Computed values

a-In-Zn-O (cation ratio In:Zn = 1:5), O atom (bonded to 1 In and 3 Zn; 2.42 Å from the defect) at an O vacancy (charge +2; the missing O was bonded to 1 In and 3 Zn; nearest metals Zn at 2.0 Å, Zn at 2.2 Å, Zn at 2.5 Å, In at 2.6 Å and In at 3.3 Å) / DFT-r2SCAN (remark: not checked against measurements; a learned potential made the glass; without the cell's charged background, about 0.2 eV higher per unit of positive charge; with the core hole its sign may differ) / initial-state ΔBE(O 1s) vs. the O mean in the defect-free film 0.15 eV / initial-state O 1s core-level binding energy shift relative to the same atom in the defect-free structure 0.43 eV